According to DFT (PBEsol), orthorhombic Y₂NCl₃ (Pbcn) has an E_f of -2.23 eV atom⁻¹. According to DFT (PBEsol), vanadium-site Fe in orthorhombic V-Mn-Ir-Ni compound VMnIrNi (Pmmm) (site fraction 1/8) (remark: doubtful) has an a of 3.580 angstrom, a unit-cell parameter b of 3.654 angstrom, a lattice parameter c of 3.662 angstrom, an average nearest-neighbor distance at the 12-coordinate dopant site of 2.563 angstrom and a lattice volume change on a per-atom basis of -0.281 %. According to WC, a neutral P antisite on the Mg site in cubic magnesium silver phosphide (MgAgP) (F-43m) (vs. pure elements, 24 atoms/cell) (remark: doubtful: it includes the strain energy of another functional's geometry) has a defect formation enthalpy ΔHf of 3.10 eV. At the DFT-LDA level, the (001) surface of GaAl4N5 (Immm) (21.7 Å film) shows an electron affinity χ of 3.57 eV. According to MN12-SX, T-yttrium tantalate (I4₁/a) has an optical transition energy (median) of 10.75 eV. At the r2SCAN meta-GGA level, a neutral Ti antisite on the Si site in trigonal Ti₂TaC₂Si (P-3m1) (vs. pure elements, 48 atoms/cell) shows a defect formation enthalpy ΔHf of 1.42 eV. At the DFT-LDA level, cubic VNbRbCsN₄ (F-43m) shows an E_f of -1.03 eV atom⁻¹. At the PET-OMat-S (machine-learned potential) level, Pb substituting for In in Ag5In (P-62m) (1 in 6) shows a substitution energy of 0.59 eV. At the BLYP level, cubic V-Mo-Cr compound V₂MoCr (Fm-3m) shows a density of states N(E) averaged over approximately EF ± 0.4 eV of 0.944 states/eV per atom. According to r2SCAN meta-GGA, Ba-site Y (site 1 of 3) in hexagonal perovskite Ta₄Ba₅O₁₅ (site fraction 1/5) has an a of 5.783 angstrom, a lattice parameter c of 11.70 angstrom, an average nearest-neighbor distance at the 12-coordinate dopant site of 2.773 angstrom and a lattice volume change on a per-atom basis of -2.092 %. According to r2SCAN meta-GGA, As-site Sb in tetragonal barium niobium nickel arsenide (BaNbNiAs₂) (I-4m2) (site fraction 1/10) has a density of states N(E) averaged over approximately EF ± 0.4 eV of 0.661 states/eV per atom. At the DFT-LDA level, a neutral N vacancy (site 1 of 4) in monoclinic Al₃N₂P (Cm) (vs. pure elements, 36 atoms/cell) shows a defect formation enthalpy ΔHf of 4.42 eV.